Computed values

Task: estimate the HSE06 hybrid DFT result for Ti-doped polar orthorhombic ZrO₂ (Pca2₁) with Ti on 3.12% of cation sites (zero stress, single Zr₃₁TiO₆₄ SQS, single domain, axis 1 ∥ long axis, axis 3 ∥ P (fluorite reference)) (remark: not checked against measurements).
Answer: elastic constant C44 87 GPa, elastic constant C55 75 GPa and elastic constant C66 117 GPa

Task: estimate the r2SCAN meta-GGA result for Zr-doped polar orthorhombic HfO₂ (Pca2₁) with Zr on 75% of cation sites (zero stress, single Zr₂₄Hf₈O₆₄ SQS, single domain, axis 1 ∥ long axis, axis 3 ∥ P (fluorite reference)) (remark: not checked against measurements).
Answer: elastic constant C44 89 GPa, elastic constant C55 87 GPa and elastic constant C66 126 GPa